Calculated properties

| formula | theory | net Bader charge on the adsorbate [e] | work function change on adsorption (one adsorbate per 1.2 nm²) [eV] | highest harmonic wavenumber of the adsorbate [cm-1] |
|---|---|---|---|---|
| SiH2(ads) on Mo(111) | rev-vdW-DF2 | -0.64 | 0.10 | 1311 |